Simulation summary

Ge in Fd$\bar{3}$m, stretched along [100], otherwise unconstrained / RPBE / true stress in tension at 1% strain: 0.85 GPa / true stress in tension at 2.5% strain: 2.06 GPa / true stress in tension at 5% strain: 4.07 GPa / true stress in tension at 7.5% strain: 6.03 GPa / true stress in tension at 10% strain: 7.77 GPa / true stress in tension at 12.5% strain: 9.25 GPa
W native oxide, modeled as a-WO$_3$ with 4.1 OH/nm², reaction Hf(NMe2)4 → HfC8H24N4(H2)* (in which the surface's O-H bond parts, with what it took from the surface in brackets; Hf(NMe2)4 = tetrakis(dimethylamido)hafnium) at a full inhibitor layer of trimethoxy(propyl)silane (bound by Si(nPr)(OMe)3 + H* → SiC5H13O2* + CH4O; 2.0 per nm²), less one molecule per cell,, surface cell area 1.46 nm², p = 10 Pa / transition-state theory on HSE06-D3(BJ)//r2SCAN+rVV10 (remark: not checked against measurements; from a constrained structure, not a true saddle; one patch of a glass that a learned potential made; with estimated vibrations) / log10 of the first-order rate constant for reaction of the adsorbed species, in s⁻¹, at 250 °C: -29.1